First-principles data

cubic silicon diarsenide, neutral Si monovacancy (VSi), Si-rich regime
functional: r²SCAN
remark: ends as As on Si's site beside a vacancy of As
formation energy without structural relaxation: 1.80 eV

SrCu3O4 [#123], (0 0 1) surface, top layer Cu3O4, then Sr
functional: r²SCAN
workfunction: 4.88 eV

Ba2TiNbO6 [#225], (1 1 0) surface, top layer half a layer of O, then Ba2TiNbO2
functional: r²SCAN
isotropic surface stress f (tensile positive): -0.5 N/m

Sc2HfP3 [#12], (1 3 1) surface, top layer Sc2HfP3, then Sc2HfP3
functional: r²SCAN
γ_surf: 0.84 J m⁻²

YbCuSi [#194], (0001) surface, top layer Yb, then CuSi
functional: r²SCAN
workfunction: 2.99 eV

ordered In0.25Ga0.75N [#215], In-site Sn (SnIn)
functional: HSE06
remark: further charges may be stable
ε(+/0) − E_v: 2.13 eV
E_c − ε(+/0): 0.02 eV

YAl7N8 [#8], Al monovacancy (VAl), Wyckoff site 4b, x = 0.35, y = 0.25, z = 0.18
functional: r2SCAN with HSE06 band edges
remark: further charges may be stable
unpaired electron count at charge +1: 2
unpaired electron count at charge 0: 1
unpaired electron count at charge -1: 0.00
unpaired electron count at charge -2: 1
unpaired electron count at charge -3: 0.00

ordered Hf0.5Zr0.5O2 [#7], Ga–Y complex (GaHf–YZr), ordered mixed crystal
functional: r²SCAN
E_bind ((Ga_Hf-Y_Zr)^0 formed from Ga_Hf^0 + Y_Zr^0, positive means attraction): 0.74 eV
E_bind ((Ga_Hf-Y_Zr)^2- formed from Ga_Hf^- + Y_Zr^-, positive means attraction): -0.07 eV